With optB88-vdW//r2SCAN+rVV10, we obtain for the reaction Si-H* + BCl3 → Si-Cl* + BHCl2 on H/Si(100)-(2×1) at one H per dimer atom (lateral cell area: 1.18 nm²) (remark: not checked against measurements) a ΔE, separated reactants → adsorbed products of -0.42 eV, a ΔEr for non-interacting reactants going to non-interacting products of -0.27 eV and an energy required to desorb the gaseous product of 0.16 eV.
With RPBE//r2SCAN+rVV10, we obtain for α-quartz SiO2(0001) with 9.7 geminal silanols per nm², after replacing 0.7 OH per nm² by F (1.44 nm² cell) a vacuum level shift relative to the unmodified surface, referenced to the electrostatic potential deep in the slab of 0.01 eV.
With LAK on r2SCAN geometries, we obtain for an O atom (bonded to 1 In, 1 Ga and 2 Zn; 3.30 Å from the defect) at interstitial H (charge -1; as H on metal; nearest metals Ga at 1.7 Å, Zn at 1.7 Å, Zn at 3.4 Å, In at 3.6 Å and Zn at 3.6 Å) in a-InGaZnO4 (low density, 4.75 g/cc) (remark: such values missed their lab check; a learned potential made the glass; usually not the lowest form at this charge; the sign means little, as η is near 1) a ¹⁷O QCC (C_Q) of 3.06 MHz.
Calculations on one Kr atom on free-standing monolayer h-BN with a six-atom hole (one ring) whose 6 rim atoms each carry one H (at the transition state for permeation) with HSE06-D3(BJ) on r2SCAN+rVV10 geometries yield a computed zone-center energy gap in a periodic sheet of 72 atoms of 5.61 eV.
Calculations on SiBr2Cl adsorbed on Si-terminated ZrSi2(021) (axes c < a < b) with rev-vdW-DF2 yield a net QTAIM charge on the adsorbate of -0.47 e, a ΔΦ_ads at an area of 0.92 nm² per adsorbate of -0.05 eV and a largest harmonic frequency of the adsorbed species of 513 cm⁻¹.
With LAK on r2SCAN geometries, we obtain for ZnO (P63mc) with Zr on 6.25% of the Zn sites (2.6×10²¹ cm⁻³) (periodic array of neutral dopants, at the undoped r2SCAN lattice, no spin-orbit coupling) (remark: the same calculation in HSE06 missed its lab check) a band-filling shift of the absorption edge for as many electrons in the rigid bands of the dopant-free host of 2.721 eV, a m*_opt (undoped host, rigid bands, same electron concentration) of 0.697 mₑ and an unscreened free-carrier plasma energy from rigid filling of the undoped host's conduction bands to the same electron concentration of 3.24 eV.
Calculations on CpH adsorbed on bare Ir(111) (coverage 0.98 per nm², intact) with rev-vdW-DF2 (remark: the same calculation in r2SCAN+rVV10 missed its lab check) yield an adsorbate binding energy Eb (more negative = stronger binding) of -2.28 eV.
Calculations on an O atom (bonded to 3 Al at 1.76 to 1.83 Å; 2.4 Å from the defect's centre; 3.8 Å into the amorphous Al2O3 from the interface) at an O vacancy (charge +2; 3.1 Å into the amorphous Al2O3 from the interface) in a stack of bilayer of a-ZrO2 on top of a-Al2O3 with r2SCAN ΔSCF on HSE06 geometries (remark: atoms' shifts narrowly missed their lab check; one small model of the interface; includes a wider rearrangement of the stack; atoms move off their sites; the defect has rebonded away from its first site; includes this model's interface dipole) yield an O 1s binding energy shift relative to the average inside the defect-free amorphous ZrO2 of 1.96 eV.
Calculations on an O vacancy with added NH near the interface of Si4O5N2 on Si(001) (z = 0.3 Å into amorphous Si4O5N2, with z = 0 at interface 1) with HISS (remark: one site in one model; one charge is only metastable; the passivant doesn't stay bonded at the defect; the same calculation in HSE06 missed its lab check) yield a (0/-1) charge transition level above the Si VBM of 4.21 eV.
With r2SCAN, we obtain for a free-standing (100) nanofilm (thickness 1.24 nm) of cubic cobalt disilicide [Fm-3m] (9 atomic layers thick, Si-terminated top and bottom, top side covered with 7.1 ordered F adatoms per nm², current in the [001] direction at 300 K) (remark: not checked against measurements) a G_ball/W (ΔEF = -0.2 eV) of 12.6 G₀/nm, a G_ball/W (ΔEF = -0.1 eV) of 12.3 G₀/nm, a G_ball/W (ΔEF = +0.1 eV) of 12.0 G₀/nm and a G_ball/W (ΔEF = +0.2 eV) of 11.0 G₀/nm.
With r2SCAN-D4//PBE0-D3(BJ), we obtain for the gas-phase reaction NiCp2 + H2O → NiCp(OH) + CpH (remark: not checked against measurements; the saddle lies below the separated products; the barrier from the reactants' complex may be much higher) an enthalpy of activation at 298 K (one step, relative to separated reactants) of 90.2 kJ mol⁻¹.
With r2SCAN+rVV10 with HSE06 band edges, we obtain for Te-site Si in hexagonal molybdenum(IV) telluride (remark: a lower state may be missing) a (-/0) CTL above the VBM of 1.00 eV and a (-/0) CTL below the CBM of 0.19 eV.